Crystal & Symmetry & Functional & Rigidity modulus [GPa] & Tensile modulus [GPa] \\
\hline
VMn3Al2C2 & P63/mmc & DFT (r2SCAN) & 113 & 270 \\